{"compound": "Sc5NiCu4", "space_group": "P4/mmm", "method": "r2SCAN meta-GGA", "real dielectric function ε1(633 nm)": -2.3, "imaginary permittivity ε″ at 633 nm": 6.4}
{"compound": "CaAg2Al", "space_group": "Pnma", "method": "r2SCAN meta-GGA", "real dielectric function ε1(633 nm)": -11, "imaginary permittivity ε″ at 633 nm": 20}
{"compound": "Pd3Pt2Zn", "space_group": "Cmmm", "method": "r2SCAN meta-GGA", "real dielectric function ε1(633 nm)": -17, "imaginary permittivity ε″ at 633 nm": 19}
{"compound": "TlAuS2", "space_group": "P4/mbm", "method": "r2SCAN+rVV10", "real dielectric function ε1(633 nm)": 16, "imaginary permittivity ε″ at 633 nm": 7.1}
{"compound": "PtAu8", "space_group": "I4/mmm", "method": "r2SCAN meta-GGA", "real dielectric function ε1(633 nm)": -9.6, "imaginary permittivity ε″ at 633 nm": 11}
{"compound": "Sr4Au2In5", "space_group": "P2/m", "method": "r2SCAN meta-GGA", "real dielectric function ε1(633 nm)": -8.8, "imaginary permittivity ε″ at 633 nm": 11}
{"compound": "SrLaB12", "space_group": "Fm-3m", "method": "r2SCAN meta-GGA", "real dielectric function ε1(633 nm)": 6.1, "imaginary permittivity ε″ at 633 nm": 0.91}
{"compound": "EuGaGe", "space_group": "P6_3/mmc", "method": "r2SCAN meta-GGA", "real dielectric function ε1(633 nm)": 10, "imaginary permittivity ε″ at 633 nm": 16}
{"compound": "Sc2CoIn", "space_group": "P4/mmm", "method": "r2SCAN meta-GGA", "real dielectric function ε1(633 nm)": 7.4, "imaginary permittivity ε″ at 633 nm": 15}
{"compound": "LaMgPd2P2", "space_group": "P-3m1", "method": "r2SCAN meta-GGA", "real dielectric function ε1(633 nm)": 3.6, "imaginary permittivity ε″ at 633 nm": 7.2}
{"compound": "Y2Ni3", "space_group": "Fdd2", "method": "r2SCAN meta-GGA", "real dielectric function ε1(633 nm)": -4.0, "imaginary permittivity ε″ at 633 nm": 22}
{"compound": "HfGa3", "space_group": "I4/mmm", "method": "r2SCAN meta-GGA", "real dielectric function ε1(633 nm)": 8.6, "imaginary permittivity ε″ at 633 nm": 36}